First-principles data

According to r2SCAN, the coincidence interface of Mo(110) with O-terminated α-quartz SiO2(0001) (matched at 17:6 surface cells, rotated by 4.7°, SiO2 strained by -0.9% and -4.3%) (remark: an idealized interface; the partner is strained, as a thick film wouldn't be; the partner has distorted) has a shortest Mo–O interatomic distance across the interface of 2.06 Å and a shortest Mo–Si interatomic distance across the interface of 2.78 Å.